Crystal; Symmetry; Functional; Remark; Mixing energy relative to InAlO3 and ScAlO3 in the Cm structure [meV atom⁻¹]
ScInAl2O6; Cm; PBE; doubtful: it includes the strain energy of another functional's geometry; 12.70